diamond cubic silicon, defect pair of C in an interstitial position and C in an interstitial position, charge -1, spin 1/2, about Cs symmetry, nucleus: Si with 4 Si at 2.32 to 2.36 Å, 3.14 Å from the atom with the most spin, mean of 2 alike; PBEsol on HSE06 geometries (remark: the isotropic part lacks core polarization); isotropic ²⁹Si hyperfine coupling a -20.5 MHz; axial ²⁹Si hyperfine coupling b (A∥ = a + 2b) -3.45 MHz
4H-silicon carbide [P63mc], Ni-for-Si substitution, 4H polytype, charge 0, spin 1, on the hexagonal site of Si, about Cs symmetry, nucleus: Si with 4 C at 1.87 to 1.89 Å, 3.11 Å from the atom with the most spin, mean of 2 alike; r²SCAN on HSE06 geometries (remark: the isotropic part lacks core polarization); isotropic ²⁹Si hyperfine coupling a -7.34 MHz; axial ²⁹Si hyperfine coupling b (A∥ = a + 2b) -0.81 MHz